Computed values

Calculations on Mo₃N₄ [C2/m, #12] with r2SCAN yield a volume per atom of 10.2 Å³/atom.
Calculations on CsRb2Ag3Bi2 [R-3m] with r2SCAN yield a volume per atom of 35.9 Å³/atom.
Calculations on TiO(CO₃) [Pbca, #61] with r²SCAN+rVV10 yield a volume per atom of 10.2 Å³/atom.
With r2SCAN, we obtain for Sc16RuGa6Al9 [Fm-3m] a volume per atom of 18.8 Å³/atom.
With r²SCAN+rVV10, we obtain for LaTiSbS₆ [P2₁/m, #11] a volume per atom of 23.9 Å³/atom.
With r²SCAN+rVV10, we obtain for Mn5PtAs2 [P4/nmm] a volume per atom of 15.4 Å³/atom.
With r2SCAN, we obtain for TlAgF4 [I41/a] a volume per atom of 14.1 Å³/atom.
Calculations on Ti₃Cr₃SnGeSi [P-6, #174] with r2SCAN yield a volume per atom of 15.7 Å³/atom.
Calculations on Li₂Zn₃P₂H₂ [P2₁2₁2₁, #19] with r2SCAN yield a volume per atom of 14.1 Å³/atom.
With r2SCAN, we obtain for CaRuSb₂Te₆ [Pm, #6] a volume per atom of 33.7 Å³/atom.
With r²SCAN+U, we obtain for Sr₃Fe₄O₉ [Im-3, #204] a volume per atom of 16.5 Å³/atom.
Calculations on Sr₅C₂Te [Imm2, #44] with r2SCAN yield a volume per atom of 38.2 Å³/atom.